At the r2SCAN+SOC level, BaSrMg12Zn8 [P-6m2] shows a ΔE_f of -0.14 eV per atom.
At the HSE06 hybrid DFT level, AgCuAl2Te4 (100) [I-42m, #121] (9.1 Å slab) shows a computed minimum vertical band gap of 1.498 eV.
Experimentally, V2O5 (Pmmn) has a band gap of 2.23 eV. At the DSH level, alpha-V2O5 [Pmmn, #59] shows a computed largest spacing between adjacent energy levels near the Fermi level of 4.626 eV and a computed E_LUMO − E_HOMO of 4.626 eV.
At the HISS level, a (10-10) film of Nb2CoAl3 (about 13 Å thick (on the ordered crystal's own axes), with Ru for the outermost Al) shows a computed energy band gap of 0.00 eV.
At the r2SCAN meta-GGA level, a neutral In-site vacancy (next to 3 As and 1 P) in ordered In0.625Ga0.375P0.375As0.625 [Pmm2, #25] (32-atom simulation cell, with respect to the elemental phases) shows a defect formation enthalpy ΔH_f of 3.89 eV.
At the r2SCAN meta-GGA level, a La-for-Y substitution (5-fold site) in Y4C5 [Pbam, #55] (1-in-16 replacement) (remark: doubtful: the cells may differ in a second way, such as a distortion that only some of them made, so their differences needn't come from the stated change) shows a density of states within about 0.4 eV of the Fermi energy of 0.316 states/eV per atom.
According to GGA-PBEsol, RuCo2Ni [R3m, #160] has a total magnetic moment per atom of 0.82 μ_B/atom.
At the HSE12 level, a P-for-S substitution in a sheet of ordered InTe0.5S0.5 (1-in-9 replacement) (remark: doubtful) shows an electron affinity of 5.17 eV.
At the HSE06 hybrid DFT level, K2MgH4 (100) [I4/mmm, #139] (10.0 Å slab) shows a computed energy band gap of 3.40 eV.
According to GGA-PBEsol, a neutral In-site vacancy (site 1 of 2) in ordered In0.75Ga0.25Te [Cmmm, #65] (32-atom simulation cell, with respect to the elemental phases) has a defect formation enthalpy ΔH_f of 0.41 eV.
At the SevenNet-0 (machine-learned potential) level, Sr2SO5 [C2, #5] shows a B_0 of 44 GPa.
At the SCAN0 level, ordered BeGe0.5Si0.5As2 [I-4, #82] shows a volume per atom of 18.9 Å3/atom.
According to PET-OMAD-S (machine-learned potential), InSbSe2 (11-20) [R-3m, #166] (14.6 Å slab) has a surface energy of 0.38 J/m2.
At the MACE-MPA-0 (machine-learned potential) level, a neutral Cu-site vacancy in TaPdCu4 [F-43m, #216] (24-atom simulation cell, with respect to the elemental phases) shows a defect formation enthalpy ΔH_f of 0.86 eV.
According to SevenNet-l3i5 (machine-learned potential), ScMn4P2 [P42/mnm, #136] has a B_0 of 194 GPa.
At the HSE06 hybrid DFT level, KScSe2 (10-10) [P-3m1, #164] (13.6 Å slab) shows an ionization potential (IP) of 5.47 eV.